First-principles data

At the DFT (PBEsol) level, HfCu2 (11-20) (space group P6/mmm) (slab thickness = 8.4 Å) (remark: doubtful) shows a density of electronic states g(E) within roughly 0.2 eV on either side of the Fermi level of 0.813 states/eV per atom. According to DFT (PBEsol), Lu2TiO5 (001) (space group Cmcm) (slab thickness = 10.3 Å) has an ionization potential of 4.47 eV. According to r2SCAN meta-GGA, CaHgSn (space group P63mc) has an a-axis lattice constant of 4.833 angstrom, a c lattice constant of 7.809 angstrom, a density of 7.555 g/cc, an average nearest-neighbor distance ⟨d_NN⟩ of 2.982 angstrom and a separation of the closest pair of atoms of 2.901 angstrom. At the r2SCAN meta-GGA level, FeMn2Co3Pt4 (space group Amm2) shows an atomic volume of 13.7 Å^3/atom.